formula	space group	case	functional	remark	result
Ti2Cu	#139	r²SCAN geometry	PBEsol	-	product of bulk resistivity and electron mean free path for current along a, with constant mean free path 14.9 ×10⁻¹⁶ Ω m²; (ρ₀λ)_c, constant mean free path 17.0 ×10⁻¹⁶ Ω m²; ρ0λ from the directionally averaged conductivity in the constant-mean-free-path approximation 15.6 ×10⁻¹⁶ Ω m²
InGaZnO4	P2/m	Si on Ga's site next to interstitial F, Ga and Zn ordered in rows, charge +1, spin 1/2, about C1 symmetry, nucleus: In with 6 O at 2.15 to 2.25 Å, 4.93 Å from the atom with the most spin	r2SCAN on HSE06 geometries	a lower, rearranged state exists; the isotropic part lacks core polarization	isotropic hyperfine coupling constant a_iso for ¹¹⁵In -11.0 MHz; axial component of the ¹¹⁵In hyperfine tensor, (A∥ − a_iso)/2 -0.24 MHz
bare Ir(111)	-	ordered monolayer of the thiol C12H26S (R-SH → RS* + ½ H2, R = dodecyl), 3.93 molecules per nm², 1 per cell	optB88-vdW on rev-vdW-DF2 geometries	not checked against measurements; noisy by about 0.05 eV	work function of the surface without the monolayer 5.77 eV
adsorbed RuO(Me-amd) on ruthenium (10-15)	-	Me-amd: N,N'-dimethylacetamidinate	RPBE//rev-vdW-DF2	the same calculation in rev-vdW-DF2 missed its lab check	E_f [Ru(s)/CH4(g)/NH3(g)/H2O(g)/H2(g) references] 4.76 eV
WO2Cl2(a) + AlH3(a) → AlH3Cl(a) + WO2Cl(a) on a W(110) surface	-	-	rev-vdW-DF2	-	W-Cl bond length in the transition state (breaking bond) 2.59 Å; Cl-Al separation at the saddle point for the nascent bond 2.98 Å; ν_imag of the transition state (magnitude, slab frozen) 72 cm^-1; net charge on the adsorbate at the saddle point (Bader partitioning) -1.70 e; zero-point vibrational energy correction to the forward reaction barrier 0.00 eV
fourth transition state in the aqueous cleavage of the Si-O bond of SiF3-OSiH3 (a cluster model of SiO2) by OH⁻ with N(CH3)4⁺	-	3 further explicit waters, etchant at 1 mol/L, its parts already together, associative path; at this point: Si-O breaks	ωB97M-V/SMD//B3LYP-D4	-	Wiberg bond order (WBO) of the silicon–oxygen bond to the leaving group 0.16; charge of the central Si in Knizia's intrinsic atomic orbital scheme 1.96 e; q_IAO(leaving O) -0.87 e
methylated amorphous SiO2 with 2.8 Si-CH3/nm² and 1.4 OH/nm² (model of SiOCH)	-	reaction O-H* + Ru(EtCp)2 → O-Ru(EtCp)* + EtCpH (Ru(EtCp)2 = bis(ethylcyclopentadienyl)ruthenium) at a full inhibitor layer of 1,3-dimethylimidazol-2-ylidene (bound by IMe + H* → C5H9N2*; 0.7 per nm²), lateral cell area 1.45 nm², under 10 Pa of gas	transition-state theory on optB88-vdW//r2SCAN+rVV10	not checked against measurements; one patch of a glass that a learned potential made; the slab may have a lower form; with estimated vibrations	log10 of the net rate per site in s⁻¹ at 150 °C, for this reaction in the absence of competing ones -16.1; log10 of the net rate per site in s⁻¹ at 250 °C, for this reaction in the absence of competing ones -12.2; log10 of the net rate per site in s⁻¹ at 350 °C, for this reaction in the absence of competing ones -9.7
the gas-phase reaction YCl3(AsH3) → YCl3 + AsH3	-	-	ωB97M-V//PBE0-D3(BJ)	not checked against measurements	bond dissociation energy at 298 K (as an enthalpy) 68.4 kJ/mol; reaction Gibbs energy, ΔrG, at T = 298 K and p = 1 bar 30 kJ/mol; reaction Gibbs energy, ΔrG, at T = 500 K and p = 1 bar 1 kJ/mol; reaction Gibbs energy, ΔrG, at T = 700 K and p = 1 bar -27 kJ/mol
rutile-type TiO2 with 1 N and 1 F substituted on the O sublattice per 16-formula-unit cell	-	lowest arrangement found, stress-free, space group Fmm2	DD-PBE0 on r2SCAN+rVV10 geometries	not checked against measurements	theoretical bandgap energy 2.9 eV
monoclinic zirconia	-	point defect S(O), O site, CN = 3 (Zr), d_avg = 2.09 Å, M = 0 μB (q = +6), 1 μB (q = +5), metastable at q = +6	r²SCAN	it has rearranged away from the named sites; one charge is never the lowest (negative U); an unsure charge correction; one vibration describes it poorly; from an extrapolated curve; such values missed their lab check	Huang–Rhys factor S for relaxation in charge state +6 from the geometry of charge state +5 60
Si(100)-(2×1), with one Cl on each dimer atom	-	etch step (*O)(*Si)(*SiCl)SiCl + HCl(g) → (*Si)(*SiCl)SiCl2···*OH (HCl adding across the Si-O back bond; O inserted in one of its back bonds), 1.18 nm² cell	HSE06-D3(BJ)//r2SCAN+rVV10 with a CCSD(T) cluster correction	r2SCAN+rVV10 missed its lab check on barriers	activation energy from the adsorbed state 1.46 eV; ΔETS vs. isolated reactants 1.32 eV; energy barrier for the reverse reaction 0.04 eV; effective barrier (largest energy rise from an earlier to a later state along the pathway) 1.46 eV
ruthenium aluminide	#221	point defect Cu(Ru)	PBEsol	not checked against measurements	formation energy above that of the most favorable Cu site, at the Ru-rich extreme where the formation energy of a native defect falls to zero 0.13 eV; formation energy above that of the most favorable Cu site, at the Al-rich extreme where the formation energy of a native defect falls to zero 0.00 eV; E_f − E_f,min for Cu sites at mid-range chemical potentials 0.00 eV
AlH2(N(CH3)3)/Al3Sc(111) (Al/Sc termination)	-	-	RPBE//rev-vdW-DF2	the same calculation in rev-vdW-DF2 missed its lab check	formation energy ΔEf with respect to solid aluminum and gaseous CH4, NH3 and H2 2.54 eV
clean Mo(110) surface	-	one impact of a neutral 5 eV Cl atom, arriving at 90° to the surface plane, directed at a point 0.1 Å from the highest molybdenum atom, line of approach 0.10 Å from top Mo and 1.47 Å from Mo 2.1 Å down from the top, target at 0 K, depths beneath the host's outermost atom, negative toward the vacuum	r2SCAN molecular dynamics	one trajectory, not a mean	kinetic energy of the substrate at t = 1.3 fs 0.00 eV; kinetic energy of the substrate at t = 11.2 fs 0.01 eV; kinetic energy of the substrate at t = 20.5 fs 0.04 eV; kinetic energy of the substrate at t = 31.4 fs 0.87 eV; kinetic energy of the substrate at t = 37.1 fs 3.75 eV; kinetic energy of the substrate at t = 53.1 fs 3.53 eV
an isolated pair of neutral Si and Cu atoms	-	lowest electronic state found, head-on collision, by centre-of-mass energy	scalar-relativistic CCSD(T)	not checked against measurements	minimum internuclear distance at a collision energy of 1 eV 1.634 Å; minimum internuclear distance at a collision energy of 3 eV 1.540 Å; minimum internuclear distance at a collision energy of 10 eV 1.352 Å; minimum internuclear distance at a collision energy of 30 eV 1.123 Å; minimum internuclear distance at a collision energy of 100 eV 0.880 Å; minimum internuclear distance at a collision energy of 300 eV 0.680 Å
third transition state in the aqueous oxidation of the Si-Si bond of SiH2(OH)-SiH(SiH3)2 (a cluster model of silicon) by peracetic acid	-	3 further explicit waters, etchant at 1 mol/L, multistep oxidation; at this point: Si-O forms, Si-Si breaks, O-O breaks and 2 H transfers	ωB97M-V/SMD//B3LYP-D4	-	WBI(Si–Si_leaving) 0.75; charge of the central Si in Knizia's intrinsic atomic orbital scheme 1.00 e; q_IAO(leaving Si) -0.02 e
amorphous indium-gallium oxide (1:5 In:Ga)	-	Ga atom (bonded to 4 O; 2.82 Å from the defect) at an O vacancy (charge +2; the missing O was bonded to 1 In and 3 Ga; nearest metals In at 2.0 Å, Ga at 2.2 Å, Ga at 2.4 Å, Ga at 2.8 Å and Ga at 3.3 Å)	HSE06 on r2SCAN geometries	such values missed their lab check; a learned potential made the glass; includes a lasting rearrangement of the glass; the sign means little, as η is near 1	⁷¹Ga NMR quadrupolar coupling parameter C_Q -12.1 MHz
amorphous indium-zinc oxide (5:1 In:Zn)	-	In atom (bonded to 6 O; to 5 O without the defect; 3.02 Å from the defect) at an O vacancy (charge +2; the missing O was bonded to 2 In and 1 Zn; nearest metals In at 1.9 Å, Zn at 2.0 Å, In at 2.2 Å, In at 3.0 Å and In at 3.2 Å)	LAK on r2SCAN geometries	such values missed their lab check, which had only other elements; a learned potential made the glass; the structure isn't a minimum in HSE06; the sign means little, as η is near 1	¹¹⁵In C_Q -211 MHz
amorphous HfO2 surface with OH at an areal density of 6.7 nm⁻²	-	Cl atom (bonded to Ti; accepting 3 H bonds from O; one of 3 alike) of intact adsorbed TiCl4, surface coverage 0.84 nm⁻²	HSE06 ΔSCF on r2SCAN+rVV10 geometries	not checked against measurements; one small patch, and a learned potential made the glass; a bond of the surface opens	ΔBE(Cl 2p3/2) vs. Cl bonded to Ti in TiCl4(g) -3.20 eV
Si-terminated bare CoSi2(111) surface (outermost trilayer Si-Co-Si)	-	C atom (bonded to 3 H and C) of intact adsorbed Pt(MeCp)Me3, surface coverage 0.91 nm⁻²	RPBE ΔSCF on r2SCAN+rVV10 geometries	not checked against measurements	core-level C 1s binding-energy shift (relative to C bonded to 3 H and C in gaseous Pt(MeCp)Me3, after adding the adsorbate-free surface's work function) -0.42 eV
breakdown of Al(CH3)2ClF already adsorbed on Al/Rh-terminated RhAl(110) into Al(CH3)ClF* and CH3*	-	-	optB88-vdW//rev-vdW-DF2	this method puts whole depositions too far uphill	reaction energy for separately adsorbed reactants and products -0.31 eV
aqueous cleavage of the Si-H bond of SiH(SiH3)2-H (a cluster model of silicon) by HF with HCl	-	direct mechanism with no adduct intermediate, 3 additional explicit waters, preformed etchant complex at 1 mol/L	DLPNO-CCSD(T)/CBS//B3LYP-D4 plus ωB97M-V/SMD solvation	this method missed its lab check; the change with temperature is unreliable	log10 of the per-bond transition state theory rate in s⁻¹ at 80 °C with 1 M preformed etchant complex -4.2
porous organosilicate glass (SiCOH) with two methyl groups to three Si (modelled as Si27C18O45H54)	-	reaction Si-O + HBr → Si-Br + H-O of one molecule with one Si-O bond, at one 1.61 Å bond picked as typical, with the attacked Si bonded to 4 O, and the leaving O to 2 Si at an angle of 143° to the bond	r2SCAN on r2SCAN+rVV10 geometries	the same calculation in r2SCAN+rVV10 missed its lab check on reaction energies; the glass is a bond-switching model	reaction energy relative to the gas-phase molecule and the pristine glass (negative = exothermic) 0.61 eV
surface reaction CH3C(C)CH_ads → CH3CC_ads + CH_ads on Mo3Si(110), Si termination	-	-	rev-vdW-DF2	-	length of the breaking C-C bond at the TS 2.06 Å; ν_imag of the transition state (magnitude, slab frozen) 302 cm^-1; net charge on the adsorbate at the saddle point (Bader partitioning) -2.26 e; zero-point vibrational energy correction to the forward reaction barrier -0.12 eV